DFT results

[r2SCAN meta-GGA] amorphous Ga-Zn oxide (Ga:Zn = 5:1), Ga atom (bonded to 4 O; 2.15 Å from the defect) at an O vacancy (charge +2; the missing O was bonded to 2 Ga and 1 Zn; nearest metals Ga at 2.1 Å, Ga at 2.5 Å, Zn at 2.6 Å, Ga at 2.9 Å and Ga at 3.3 Å) (remark: not checked against measurements; a learned potential made the glass; includes a lasting rearrangement of the glass; without the cell's charged background, about 0.2 eV higher per unit of positive charge; with the core hole its sign may differ): initial-state Ga 1s core-level shift (CLS) from the mean Ga binding energy in the defect-free film = -0.13 eV, Ga 1s binding energy shift without final-state effects, relative to the same atom in the absence of the defect = 0.20 eV
[r2SCAN meta-GGA] amorphous InGaO_x (In/Ga = 2/1), Ga atom (bonded to 4 O; 3.03 Å from the defect) at interstitial H (charge -1; as a hydroxyl; nearest metals Ga at 2.6 Å, In at 2.7 Å, In at 2.7 Å, In at 2.8 Å and Ga at 3.0 Å) (remark: not checked against measurements; a learned potential made the glass; it may ionize in a larger cell; metals trap two of the electrons, and in HSE06 such forms are almost never as stable as charge +1; without the cell's charged background, about 0.2 eV higher per unit of positive charge; with the core hole its sign may differ): initial-state Ga 1s core-level shift (CLS) from the mean Ga binding energy in the defect-free film = 0.17 eV, Ga 1s binding energy shift without final-state effects, relative to the same atom in the absence of the defect = 0.17 eV
[r2SCAN meta-GGA] amorphous oxide with a metal composition of In:Ga:Zn = 2:3:1, Ga atom (bonded to 4 O; 3.38 Å from the defect) at an O vacancy holding two H (charge +2; as one H on metal and a hydroxyl; the missing O was bonded to 2 In and 2 Ga; nearest metals Ga at 1.9 Å, Ga at 2.4 Å, In at 2.5 Å, In at 3.0 Å and In at 3.4 Å) (remark: not checked against measurements; a learned potential made the glass; without the cell's charged background, about 0.2 eV higher per unit of positive charge; with the core hole its sign may differ): initial-state Ga 1s core-level shift (CLS) from the mean Ga binding energy in the defect-free film = 0.35 eV, Ga 1s binding energy shift without final-state effects, relative to the same atom in the absence of the defect = 0.26 eV
[r2SCAN meta-GGA] amorphous GaZnO_x (Ga/Zn = 1/1), Ga atom (bonded to 4 O; 3.00 Å from the defect) at an O vacancy holding two H (charge 0; as two H on metals; the missing O was bonded to 2 Ga and 1 Zn; nearest metals Ga at 1.8 Å, Ga at 2.1 Å, Zn at 2.1 Å, Ga at 3.5 Å and Zn at 3.7 Å) (remark: not checked against measurements; a learned potential made the glass; with the core hole its sign may differ): initial-state Ga 1s core-level shift (CLS) from the mean Ga binding energy in the defect-free film = -0.09 eV, Ga 1s binding energy shift without final-state effects, relative to the same atom in the absence of the defect = 0.06 eV
[r2SCAN meta-GGA] Ga2O3 (amorphous), Ga atom (bonded to 5 O; 1.62 Å from the defect) at an O vacancy (charge +2; the missing O was bonded to 3 Ga; nearest metals Ga at 1.6 Å, Ga at 2.1 Å, Ga at 2.2 Å, Ga at 3.1 Å and Ga at 3.3 Å) (remark: not checked against measurements; a learned potential made the glass; includes a lasting rearrangement of the glass; without the cell's charged background, about 0.2 eV higher per unit of positive charge; with the core hole its sign may differ): initial-state Ga 1s core-level shift (CLS) from the mean Ga binding energy in the defect-free film = 0.00 eV, Ga 1s binding energy shift without final-state effects, relative to the same atom in the absence of the defect = 0.37 eV
[r2SCAN meta-GGA] amorphous oxide with a metal composition of In:Ga:Zn = 1:4:1, Ga atom (bonded to 4 O and 1 H; to 5 O without the defect; 1.93 Å from the defect) at an O vacancy holding one H (charge -1; as H on metal; the missing O was bonded to 1 In and 2 Ga; nearest metals Ga at 1.8 Å, Ga at 2.0 Å, In at 2.5 Å, Zn at 3.3 Å and Ga at 3.4 Å) (remark: not checked against measurements; a learned potential made the glass; it may ionize in a larger cell; metals trap two of the electrons, and in HSE06 such forms are almost never as stable as charge +1; without the cell's charged background, about 0.2 eV higher per unit of positive charge; with the core hole its sign may differ): initial-state Ga 1s core-level shift (CLS) from the mean Ga binding energy in the defect-free film = -0.04 eV, Ga 1s binding energy shift without final-state effects, relative to the same atom in the absence of the defect = 0.48 eV
[r2SCAN meta-GGA] amorphous InGaO_x (In/Ga = 1/5), Ga atom (bonded to 5 O; to 4 O without the defect; 3.74 Å from the defect) at an O vacancy holding one H (charge -1; as H on metal; the missing O was bonded to 1 In and 2 Ga; nearest metals Ga at 1.7 Å, In at 1.8 Å, Ga at 2.2 Å, Ga at 3.2 Å and Ga at 3.3 Å) (remark: not checked against measurements; a learned potential made the glass; metals trap two of the electrons, and in HSE06 such forms are almost never as stable as charge +1; without the cell's charged background, about 0.2 eV higher per unit of positive charge; with the core hole its sign may differ): initial-state Ga 1s core-level shift (CLS) from the mean Ga binding energy in the defect-free film = 0.14 eV, Ga 1s binding energy shift without final-state effects, relative to the same atom in the absence of the defect = -0.06 eV
[r2SCAN meta-GGA] amorphous GaZnO_x (Ga/Zn = 1/2), Ga atom (bonded to 4 O; 3.86 Å from the defect) at an O vacancy holding one H (charge +1; as H on metal; the missing O was bonded to 2 Ga and 1 Zn; nearest metals Ga at 2.1 Å, Zn at 2.3 Å, Ga at 2.4 Å, Ga at 3.0 Å and Zn at 3.2 Å) (remark: not checked against measurements; a learned potential made the glass; includes a lasting rearrangement of the glass; without the cell's charged background, about 0.2 eV higher per unit of positive charge; with the core hole its sign may differ): initial-state Ga 1s core-level shift (CLS) from the mean Ga binding energy in the defect-free film = 0.52 eV, Ga 1s binding energy shift without final-state effects, relative to the same atom in the absence of the defect = 0.26 eV
[r2SCAN meta-GGA] amorphous In-Ga oxide (In:Ga = 1:2), Ga atom (bonded to 5 O; to 6 O without the defect; 3.94 Å from the defect) at an O vacancy (charge +2; the missing O was bonded to 1 In and 2 Ga; nearest metals Ga at 2.1 Å, Ga at 2.2 Å, In at 2.9 Å, In at 3.3 Å and Ga at 3.4 Å) (remark: not checked against measurements; a learned potential made the glass; without the cell's charged background, about 0.2 eV higher per unit of positive charge; with the core hole its sign may differ): initial-state Ga 1s core-level shift (CLS) from the mean Ga binding energy in the defect-free film = 0.71 eV, Ga 1s binding energy shift without final-state effects, relative to the same atom in the absence of the defect = 0.65 eV
[r2SCAN meta-GGA] amorphous In-Ga-Zn oxide (In:Ga:Zn = 1:2:1), Ga atom (bonded to 5 O; 3.15 Å from the defect) at an O vacancy with one H 2.4 Å away (charge -1; as H on metal; the missing O was bonded to 3 Ga; the metals nearest to the vacant site are Ga at 1.4 Å, Zn at 2.0 Å, Ga at 2.3 Å, Zn at 3.0 Å and Ga at 3.2 Å) (remark: not checked against measurements; a learned potential made the glass; metals trap two of the electrons, and in HSE06 such forms are almost never as stable as charge +1; without the cell's charged background, about 0.2 eV higher per unit of positive charge; with the core hole its sign may differ): initial-state Ga 1s core-level shift (CLS) from the mean Ga binding energy in the defect-free film = -0.30 eV, Ga 1s binding energy shift without final-state effects, relative to the same atom in the absence of the defect = -0.10 eV